First-principles data

Mo<sub>3</sub>W<sub>2</sub>Ta [Pm], under uniaxial strain of +1.5% in the [100] direction by PBEsol → near-Fermi-level density of states (DOS, window half-width ≈ 0.2 eV) 0.446 states/eV per atom, E<sub>strain</sub> 3.121 meV atom⁻¹, uniaxial normal stress (compression negative) 4.250 GPa
In<sub>3</sub>Sc<sub>2</sub>YN<sub>6</sub> [P3m1] by PET-MAD-S 1.6 (machine-learned potential) → bulk modulus B 181 GPa
NbScSr<sub>4</sub>O<sub>8</sub> [C2/m] by SevenNet-l3i5 (machine-learned potential) → bulk modulus B 115 GPa
VCrTe<sub>4</sub> [Imma], under an applied pressure of 2 GPa by PBE → volume 25.5 Å^3/atom
ordered Ta<sub>0.5</sub>Nb<sub>0.5</sub>C [P3m1] by PET-MAD-S 1.6 (machine-learned potential) → elastic stiffness constant C<sub>44</sub> 188.1 GPa, VRH Poisson's ratio 0.268, longitudinal acoustic velocity (polycrystalline average) 6.120 km/s, polycrystalline shear wave velocity 3.447 km/s, θ<sub>D</sub> from elastic constants 509.9 K
GeSb<sub>2</sub>SeTe<sub>3</sub> [Imm2] by PBE → formation energy from the elements -0.06 eV per atom
Y2Co8GaAl [Cmmm] by PET-OMat-S (machine-learned potential) → lowest Γ-point phonon frequency excluding acoustic modes (imaginary reported as negative) 74.95 1/cm
VTaC<sub>2</sub> [P4/mmm] by WC+SOC → near-Fermi-level density of states (DOS, window half-width ≈ 0.2 eV) 0.490 states/eV per atom, mean Fermi speed 5.268 10⁵ m/s